Simulation summary

crystal	system	theory	remark	initial-state O 1s core-level shift (CLS) from the mean O binding energy in the defect-free film [eV]	initial-state O 1s core-level shift (CLS) from the same atom's binding energy in the pristine structure [eV]
amorphous InGaZnO4 (cooled at 3 K/ps)	O atom (bonded to 2 In and 1 Ga; 3.92 Å from the defect) at interstitial H (charge -1; as H on metal; nearest metals Zn at 1.7 Å, In at 2.0 Å, Ga at 2.4 Å, Zn at 3.0 Å and Ga at 3.1 Å)	r²SCAN	not checked against measurements; a learned potential made the glass; usually not the lowest form at this charge; without the cell's charged background, about 0.2 eV higher per unit of positive charge; with the core hole its sign may differ	-0.08	-0.20
amorphous In-Ga oxide (In:Ga = 3:1)	O atom (bonded to 2 In and 2 Ga; 3.83 Å from the defect) at interstitial H (charge -1; as H on metal; nearest metals In at 1.8 Å, In at 2.2 Å, In at 2.5 Å, In at 3.0 Å and In at 3.1 Å)	r²SCAN	not checked against measurements; a learned potential made the glass; usually not the lowest form at this charge; without the cell's charged background, about 0.2 eV higher per unit of positive charge; with the core hole its sign may differ	0.50	0.08
amorphous In-Zn oxide (In:Zn = 1:2)	O atom (neighbours Zn at 1.91 Å (which has 4 O), Zn at 1.95 Å (3 O), Zn at 1.98 Å (4 O), In at 2.15 Å (6 O); 2.37 Å from the defect) at an O vacancy holding one H (charge -1; as H on metal; the missing O was bonded to 2 In and 2 Zn; nearest metals Zn at 1.9 Å, Zn at 2.0 Å, In at 2.2 Å, In at 2.4 Å and Zn at 3.3 Å)	r²SCAN	not checked against measurements; a learned potential made the glass; it may ionize in a larger cell; metals trap two of the electrons, and in HSE06 such forms are almost never as stable as charge +1; without the cell's charged background, about 0.2 eV higher per unit of positive charge; with the core hole its sign may differ	0.16	0.34
a-InGaZnO (In:Ga:Zn = 1:3:6)	O atom (bonded to 2 Ga and 1 Zn; 2.97 Å from the defect) at interstitial H (charge -1; as H on metal; nearest metals Ga at 1.6 Å, Ga at 2.3 Å, Zn at 2.6 Å, Zn at 3.1 Å and Zn at 3.3 Å)	r²SCAN	not checked against measurements; a learned potential made the glass; usually not the lowest form at this charge; without the cell's charged background, about 0.2 eV higher per unit of positive charge; with the core hole its sign may differ	0.30	-0.07
a-InZnO (In:Zn = 1:1)	O atom (bonded to 2 In and 2 Zn; 2.39 Å from the defect) at an O vacancy holding one H (charge +1; as H on metal; the missing O was bonded to 3 In and 1 Zn; nearest metals In at 2.0 Å, In at 2.3 Å, In at 2.5 Å, Zn at 2.6 Å and Zn at 2.6 Å)	r²SCAN	not checked against measurements; a learned potential made the glass; without the cell's charged background, about 0.2 eV higher per unit of positive charge; with the core hole its sign may differ	0.37	0.20
a-InGaZnO (In:Ga:Zn = 4:2:3)	O atom (bonded to 2 In and 1 Ga; 4.00 Å from the defect) at interstitial H (charge -1; as H on metal; nearest metals Zn at 1.8 Å, In at 1.9 Å, Zn at 3.0 Å, Zn at 3.1 Å and In at 3.2 Å)	r²SCAN	not checked against measurements; a learned potential made the glass; usually not the lowest form at this charge; without the cell's charged background, about 0.2 eV higher per unit of positive charge; with the core hole its sign may differ	0.09	-0.03
a-InGaZnO (In:Ga:Zn = 3:1:2)	O atom (bonded to 2 In and 2 Zn; 3.05 Å from the defect) at interstitial H (charge -1; as a hydroxyl; nearest metals Ga at 2.5 Å, In at 2.8 Å, Zn at 2.8 Å, Zn at 3.2 Å and Ga at 3.3 Å)	r²SCAN	not checked against measurements; a learned potential made the glass; it may ionize in a larger cell; metals trap two of the electrons, and in HSE06 such forms are almost never as stable as charge +1; without the cell's charged background, about 0.2 eV higher per unit of positive charge; with the core hole its sign may differ	-0.12	0.00
a-InGaZnO (In:Ga:Zn = 4:1:1)	O atom (bonded to 3 In and 1 Zn; 3.00 Å from the defect) at an O vacancy (charge +2; the missing O was bonded to 3 In and 1 Ga; nearest metals Ga at 2.1 Å, In at 2.5 Å, In at 2.5 Å, In at 2.6 Å and Zn at 2.8 Å)	r²SCAN	not checked against measurements; a learned potential made the glass; without the cell's charged background, about 0.2 eV higher per unit of positive charge; with the core hole its sign may differ	0.19	0.24